Calculations on the SrCaBe2O4 (010) surface (Pc) with r²SCAN+rVV10 yield a γ_surf of 1.14 J m⁻². With r2SCAN, we obtain for the (101) surface of Os4ZnAl6Si (P1) (remark: may be polar) a γ_surf of 2.22 J m⁻². With r2SCAN, we obtain for the titanium disilicide (010) surface (Cmmm) a γ_surf of 1.42 J m⁻². With r²SCAN+rVV10, we obtain for the CaBe2(NH3)2F6 (0001) surface (P-3) a γ_surf of 0.53 J m⁻². Calculations on the (116) surface of chalcopyrite ZnSnAs2 (I-42d) with r²SCAN+rVV10 yield a γ_surf of 0.87 J m⁻². With LDA, we obtain for the La2Pt5B2 (112) surface (P4/mmm) a γ_surf of 1.07 J m⁻². Calculations on the (2-1-14) surface of SnGe8 (P-3) with r²SCAN+rVV10 yield a γ_surf of 1.26 J m⁻². Calculations on the (101) surface of HfSiAs (Pnma) with r2SCAN yield a γ_surf of 1.17 J m⁻². Calculations on the LiCuZnTe2 (20-1) surface (Cm) with r2SCAN (remark: may be polar) yield a γ_surf of 0.24 J m⁻². Calculations on the (10-13) surface of YZrOs4 (P63mc) with r2SCAN yield a γ_surf of 2.48 J m⁻². Calculations on the Zn2GaSbN4 (010) surface (Pmn2_1) with r2SCAN yield a γ_surf of 1.10 J m⁻². With r2SCAN, we obtain for the (001) surface of La2Y5Hf6N15 (Cm) a γ_surf of 1.46 J m⁻². Calculations on the HgAuTeI (011) surface (Pmma) with r²SCAN+rVV10 yield a γ_surf of 0.28 J m⁻². Calculations on the aluminium carbide (01-18) surface (R-3c) with r2SCAN (remark: may be polar) yield a γ_surf of 1.00 J m⁻². Calculations on the cubic spinel CuIn5S8 (310) surface with r2SCAN (remark: perhaps lowered by a distortion) yield a γ_surf of 0.46 J m⁻². With r2SCAN, we obtain for the K3Bi2V3O12 (310) surface (C2/c) a γ_surf of 0.50 J m⁻². Calculations on the (01-15) surface of Sc4Al2N3 (P-3m1) with r2SCAN yield a γ_surf of 1.35 J m⁻². With r²SCAN+rVV10, we obtain for the Ca4TeS3 (211) surface (P2_1/m) a γ_surf of 0.53 J m⁻². Calculations on the HfW6O12 (10-10) surface (R-3) with r2SCAN yield a γ_surf of 0.92 J m⁻². Calculations on the Ba2TaGaAs4 (100) surface (I-4) with r2SCAN yield a γ_surf of 0.43 J m⁻². With r2SCAN, we obtain for the SmPd2Pb (111) surface (Fm-3m) a γ_surf of 1.07 J m⁻². With r2SCAN, we obtain for the Th3Ta2N7 (101) surface (I4/mmm) (remark: perhaps lowered by a distortion) a γ_surf of 1.18 J m⁻². Calculations on the TaSn2 (010) surface (Fddd) with PBEsol yield a γ_surf of 1.41 J m⁻². With r2SCAN, we obtain for the Si27As4 (321) surface (I-43m) (remark: perhaps lowered by a distortion) a γ_surf of 1.53 J m⁻².